Computed values

## CaPd4Al6 (space group P-6m2, no. 187), Ni-for-Pd substitution (Ni_{Pd}) (9-fold site), 1 in 12
BLYP results
remark: doubtful: it includes the strain energy of another functional's geometry
substitution energy: 0.28 eV

## Zn7S6Se (space group Cm, no. 8), neutral S vacancy (V_{S}) (site 5 of 6), 28-atom cell, from the pure elements
optB88-vdW results
remark: doubtful: it includes the strain energy of another functional's geometry
defect formation energy: 3.60 eV